* barium bromide chloride (BaBrCl) (F4̄3m): r2SCAN+rVV10 mass per unit volume 4.00 g/cm3, energy relative to competing phases 72 meV per atom, cohesive energy Ec 4.43 eV/atom [observed: BaBrCl (Pnma): density 4.5 g/cm³ (Eu-doped)]